Computed values

When cubic Ca-Cd-Ag compound Ca4Cd3Ag (#229) is calculated with HISS, the calculated band gap E_g is 0.0 eV.